First-principles data

Calculations on AlMnRu [P4/nmm, No. 129] with PET-OMat-S (machine-learned potential) yield a Hill-averaged shear modulus GH of 110.1 GPa, a Hill Young's modulus EH of 280.1 GPa, a stiffness matrix element C11 of 331.8 GPa, a stiffness matrix element C12 of 132.5 GPa, a stiffness matrix element C13 of 172.2 GPa and a stiffness matrix element C33 of 238.3 GPa.
With r2SCAN+D3(BJ)-ATM, we obtain for PdRh₂Zn₃ [P4/mmm, No. 123] (at 4 GPa) a mean density of states in a window of roughly ±0.2 eV centred on EF of 0.352 states/eV per atom.